SrLa₃MgAlO₈(1 1 0) in Amm2, terminated by SrLa₃MgAlO₈ over SrLa₃MgAlO₈, from the bulk band edges | HSE | ionisation energy: 5.1 eV